formula, space group, functional, surface energy σ [J m⁻²]
HfN3Tm2 (001) surface, Immm, r2SCAN, 1.40